Computed values

Crystal & Space group & observed & Method & Remark & Heat of formation [eV atom⁻¹] \\
\hline
tetragonal ZrGeO$_{4}$ (zirconium germanate) & I$\bar{4}$m2, No. 119 & - & MS2 & doubtful: it includes the strain energy of another functional's geometry & -2.51 \\
cubic Si$_{3}$P$_{4}$ & I$\bar{4}$3d, No. 220 & - & r²SCAN+D3(BJ) & doubtful: it includes the strain energy of another functional's geometry & 0.02 \\
trigonal InAl$_{2}$As$_{2}$Bi & P3m1, No. 156 & - & DFT (LDA) & - & -0.18 \\
Mo3ReS4Se4 & P3m1 & - & DFT (LDA) & doubtful: it includes the strain energy of another functional's geometry & -0.75 \\
orthorhombic GeSiO$_{3}$ & Amm2, No. 38 & - & DFT-PBE & - & -1.87 \\
orthorhombic RbFeTlF$_{6}$ & Imma, No. 74 & - & PBE+U & - & -2.57 \\
orthorhombic W$_{2}$MoReTe$_{8}$ & Pmm2, No. 25 & - & PET-OMat-S (machine-learned potential) & doubtful: it includes the strain energy of another functional's geometry & -0.07 \\
monoclinic W$_{2}$MoGeSi$_{5}$ & Cm, No. 8 & - & MACE-MPA-0 (machine-learned potential) & - & -0.33 \\
orthorhombic TiTaAl$_{6}$ & Cmmm, No. 65 & - & DFT-PBEsol & - & -0.37 \\
orthorhombic LuZrTaV & Pmm2, No. 25 & - & SCAN & doubtful: it includes the strain energy of another functional's geometry & 0.37 \\
rhombohedral In$_{4}$AlP$_{2}$Sb$_{3}$ & R3m, No. 160 & - & PET-OMAD-S+D3(BJ) (machine-learned potential) & - & -0.01 \\
Pb4Zn2SeTe5 & Pm & - & PET-MAD-S 1.6 (machine-learned potential) & - & -0.47 \\
Pb2Si4CGe5 & P3m1 & - & PET-OMat-S (machine-learned potential) & - & 0.43 \\
rhombohedral Ti$_{3}$Pb$_{2}$S$_{2}$ & R$\bar{3}$m, No. 166 & - & SCAN & doubtful: it includes the strain energy of another functional's geometry & -0.74 \\
tetragonal PbSnBr$_{4}$ & P4/nmm, No. 129 & - & r²SCAN+rVV10 & - & -1.00 \\
hexagonal ScZn$_{2}$Se$_{3}$F & P$\bar{6}$m2, No. 187 & - & DFT-PBE & doubtful: it includes the strain energy of another functional's geometry & -1.28 \\
BiVSe4 & P-6m2 & - & AM05 & doubtful: it includes the strain energy of another functional's geometry & -0.26 \\
Ti6BSi2 & P-62m & - & DFT-PBE & - & -0.66 \\
orthorhombic AuLi$_{3}$Se$_{2}$ & Cmme, No. 67 & - & DFT-PBEsol & - & -0.73 \\
trigonal Zn$_{4}$S$_{3}$Te & P3m1, No. 156 & - & DFT-PBEsol & - & -0.65 \\
orthorhombic Hf$_{2}$Ti$_{2}$CN$_{3}$ & Pmm2, No. 25 & - & DFT-PBE & - & -1.55 \\
monoclinic P$_{4}$O$_{3}$S$_{3}$ & C2, No. 5 & - & MACE-MPA-0+D3(BJ) (machine-learned potential) & - & -0.86 \\
orthorhombic W$_{2}$MoReS$_{8}$ & Imm2, No. 44 & - & PBE+D3(BJ) & - & -0.82 \\
hexagonal CaHfPt$_{10}$ & P6/mmm, No. 191 & - & vdW-DF2 & doubtful: it includes the strain energy of another functional's geometry & -0.29 \\
SnGeSi14 & P-42m & - & WC & doubtful: it includes the strain energy of another functional's geometry & 0.04 \\
LuEuAu2In & P42/mnm & - & PBE+U & - & -0.70 \\
MoSn2 & P6422 & - & MACE-MPA-0 (machine-learned potential) & - & 0.22 \\
monoclinic Li$_{2}$V$_{4}$O$_{11}$ & C2/m, No. 12 & - & PBE+U & - & -2.34 \\
cubic Ir$_{3}$MnN & Pm$\bar{3}$m, No. 221 & - & PET-OMat-S (machine-learned potential) & not the ground state & 0.49 \\
α-stannous oxide & - & formation enthalpy -285.8 kJ/mol (298 K) & PBEsol+D3 & - & -1.38 \\
MgGePb2N4 & Aem2 & - & DFT-PBEsol & - & 0.13 \\
orthorhombic SbB$_{5}$P$_{6}$ & Amm2, No. 38 & - & PBE+D3(BJ) & - & 0.43 \\